First-principles data

According to r²SCAN, the (001) face of YRuSi (space group Pnma, No. 62) (outermost layer Y, subsurface Si) has a work function φ of 2.67 eV.
At the r²SCAN level, the (111) surface of Ca2ZnSi3 (space group Fmmm) (ending in 2 Si over 2 Ca) shows a work function φ of 4.00 eV.
At the r²SCAN level, the (10$\bar{1}$) face of Zr$_{6}$C$_{2}$O$_{3}$N (space group C2/m, No. 12) (outermost layer Zr$_{6}$C$_{2}$O$_{3}$N, subsurface Zr$_{6}$C$_{2}$O$_{3}$N) shows a work function φ of 2.10 eV.
According to r²SCAN, the (10$\bar{1}$1) face of MgMn$_{3}$Ru$_{3}$As$_{4}$ (space group P$\bar{6}$m2, No. 187) (outermost layer Mg, subsurface Ru) has a work function φ of 3.72 eV.